First-principles data

* α-cristobalite SiO2(101) with a surface fluorine density of 4.9 nm⁻², etch step (*O)2SiF2 + ClF3(g) → (*O)SiF3 + *OClF2 (ClF3 breaking the Si-O back bond; once the site has reacted with 1 HF), lateral cell size: 1.63 nm²: r2SCAN+rVV10 change in the cell's outward dipole (with the products adsorbed, from the surface before the step) -0.13 e Å
* hydrogen-passivated Si(100)-2×1 surface with one H bonded to each dimer Si atom, reaction Si-H* + AlEt3 → Si-Et* + AlHEt2 (ligand's swap with surface hydrogen), computational cell spanning 1.18 nm^2: r2SCAN+rVV10 change in the cell's outward dipole (at the transition state, from the surface before the step) 0.12 e Å, Hirshfeld charge of the reacting Si atom (at the transition state) 0.13 e, Hirshfeld charge of the reacting H atom (at the transition state) -0.09 e, Hirshfeld charge of the reacting Al atom (at the transition state) 0.38 e, Hirshfeld charge of the reacting C atom (at the transition state) -0.15 e, change in the cell's outward dipole (after the step, with any gaseous product gone, from the surface before the step) 0.13 e Å
* Si0.5Ge0.5(100)-(2×1), with one F on each dimer atom, etch step (*Ge)(*Si)SiF2 + H(g) → (*Ge)SiHF2 + *Si• (H• breaking the Si-Si back bond; once the site has reacted with 1 F2), at a site with one Si that starts bonded to F at 1.59, F at 1.59, Si at 2.34 and Ge at 2.38 Å, whose 2.34 Å bond breaks, 1.22 nm² cell: r2SCAN+rVV10 (remark: one random arrangement of the alloy) change in the cell's outward dipole (with the products adsorbed, from the surface before the step) 0.15 e Å
* clean AlN(10-10), reaction N2H4(g) → N2H3* + H* (dissociative adsorption; N2H3 goes to the Al atom and H to the N atom) at two top atoms that face each other across a trough (bare Al and bare N), 1.23 nm² cell: r2SCAN+rVV10 change in the cell's outward dipole (at the transition state, from the surface before the step) 0.64 e Å, change in the cell's outward dipole (with the products adsorbed, from the surface before the step) 0.51 e Å